First-principles data

formula & symmetry & system & theory & remark & formation energy [eV] \\
\hline
CsC & P31m & neutral C interstitial, 36-atom cell, C-rich & r2SCAN-L & doubtful: it includes the strain energy of another functional's geometry & 0.88 \\
Ba2SrB2O6 & C2/m & neutral Cu interstitial, 33-atom cell, from the pure elements & HSE06 hybrid DFT & doubtful: it includes the strain energy of another functional's geometry & 4.69 \\
Zn$_7$S$_5$Te$_2$ & No. 8 & neutral $\mathrm{Zn_{Te}}$ defect (site 1 of 2), 28-atom host supercell, chemical potentials taken from the elemental phases & r2SCAN meta-GGA & - & 3.60 \\
ordered Ta$_{0.75}$Nb$_{0.25}$Co$_2$ & No. 115 & neutral $\mathrm{Vac_{Ta}}$ defect (next to 12 Co and 4 Ta), 24-atom host supercell, chemical potentials taken from the elemental phases & r2SCAN+rVV10 & doubtful: it includes the strain energy of another functional's geometry & 2.82 \\
MnGeCl$_4$ & No. 12 & neutral $\mathrm{Ge_{Mn}}$ defect, 36-atom host supercell, chemical potentials taken from the elemental phases & r2SCAN+rVV10 & - & 2.39 \\
Cu$_4$Au$_5$Mg & No. 123 & neutral $\mathrm{Vac_{Cu}}$ defect (next to 8 Au and 6 Cu), 40-atom host supercell, chemical potentials taken from the elemental phases & PET-OMat-S (machine-learned potential) & - & 0.49 \\
FeCo2Pt & P4/mmm & neutral Fe vacancy, 32-atom cell, from the pure elements & r2SCAN+rVV10 & - & 2.12 \\
In4Ga3PAs6 & P1 & neutral As-on-Ga antisite (site 2 of 3), 28-atom cell, from the pure elements & SevenNet-0 (machine-learned potential) & - & 1.23 \\
TiGe$_3$O$_8$ & No. 10 & neutral $\mathrm{Vac_{O}}$ defect (site 4 of 4), 48-atom host supercell, chemical potentials taken from the elemental phases & DFT (PBEsol) & - & 4.92 \\
HfW2TiO8 & Imm2 & neutral O vacancy (site 1 of 4), 36-atom cell, from the pure elements & r2SCAN meta-GGA & - & 5.91 \\
CdK$_2$N$_{12}$ & No. 12 & neutral $\mathrm{Vac_{K}}$ defect, 45-atom host supercell, chemical potentials taken from the elemental phases & HSE06 hybrid DFT & doubtful: it includes the strain energy of another functional's geometry & 4.66 \\
ordered Cd$_{0.25}$Hg$_{0.25}$Zn$_{0.5}$S & No. 6 & neutral $\mathrm{Vac_{S}}$ defect (next to 1 Cd, 2 Hg and 1 Zn), 32-atom host supercell, chemical potentials taken from the elemental phases & SevenNet-0 (machine-learned potential) & - & 1.17 \\
Hf2ZrS4Te2 & P-3m1 & neutral Te-on-S antisite (next to 3 Hf), 36-atom cell, from the pure elements & HSE06+D3(BJ) & doubtful: it includes the strain energy of another functional's geometry & 1.36 \\
In$_2$AgAu$_2$ & No. 59 & neutral $\mathrm{Vac_{In}}$ defect (10-fold site), 30-atom host supercell, chemical potentials taken from the elemental phases & r2SCAN meta-GGA & - & 1.29 \\
Ba2Pt3PdGe4 & P-4m2 & neutral Ba vacancy, 30-atom cell, from the pure elements & HSE06 hybrid DFT & doubtful: it includes the strain energy of another functional's geometry & 3.68 \\
GeSi$_4$C$_2$ & No. 8 & neutral $\mathrm{Vac_{Si}}$ defect (site 7 of 8), 42-atom host supercell, chemical potentials taken from the elemental phases & r2SCAN meta-GGA & - & 2.05 \\
GaCuZr$_4$ & No. 97 & neutral $\mathrm{Cu_{Zr}}$ defect, 24-atom host supercell, chemical potentials taken from the elemental phases & r2SCAN meta-GGA & - & 1.42 \\
Sn$_2$AlPt$_9$ & No. 123 & neutral $\mathrm{Vac_{Pt}}$ defect (site 3 of 4), 24-atom host supercell, chemical potentials taken from the elemental phases & DFT (PBEsol) & - & 1.19 \\
Cu$_6$PdPt & No. 123 & neutral $\mathrm{Pd_{Pt}}$ defect, 32-atom host supercell, chemical potentials taken from the elemental phases & vdW-DF-cx & doubtful: it includes the strain energy of another functional's geometry & 0.13 \\
BiSn$_2$Sb$_3$Te$_8$ & No. 8 & neutral $\mathrm{Te_{i}}$ defect, 42-atom host supercell, chemical potentials taken from the elemental phases & SevenNet-0 (machine-learned potential) & doubtful: it includes the strain energy of another functional's geometry & 1.11 \\
ordered Ga$_{0.25}$Al$_{0.75}$P$_{0.75}$As$_{0.25}$ & No. 8 & neutral $\mathrm{Cu_{i}}$ defect, 32-atom host supercell, chemical potentials taken from the elemental phases & PET-OMat-S (machine-learned potential) & - & 1.32 \\
ordered PbS$_{0.5}$Se$_{0.375}$Te$_{0.125}$ & No. 2 & neutral $\mathrm{Vac_{Se}}$ defect (site 2 of 2), 32-atom host supercell, chemical potentials taken from the elemental phases & r2SCAN+rVV10 & - & 2.68 \\
ordered Mg$_{0.75}$Zn$_{0.25}$La & No. 123 & neutral $\mathrm{Vac_{La}}$ defect (14-fold site), 32-atom host supercell, chemical potentials taken from the elemental phases & SG4 & doubtful: it includes the strain energy of another functional's geometry & 1.99 \\
ordered Hf$_{0.5}$Ti$_{1.5}$CN & No. 47 & neutral $\mathrm{Vac_{Ti}}$ defect (next to 2 C and 4 N), 32-atom host supercell, chemical potentials taken from the elemental phases & rev-vdW-DF2 & doubtful: it includes the strain energy of another functional's geometry & 5.33 \\